Calculated properties

r²SCAN molecular dynamics predicts that the recoil ejection of Br from the surface of β-Si3N4(0001) with 6.0 NH2 and 6.0 NH per nm², then modified (NH2 replaced by Br: 0.7 per nm²) (Br knocked outward at 0° to the surface normal, starting 0.28 Å below the highest atom, 1 Br-Si bond to the substrate, 1.50 nm² supercell at 0 K) (remark: not checked against measurements; it probably comes clear as an ion, and the cost of making it neutral is counted) has an estimated outward kinetic energy E_k retained by the bromine atom after ejection by a recoil of 6.064 eV of 0.25 eV.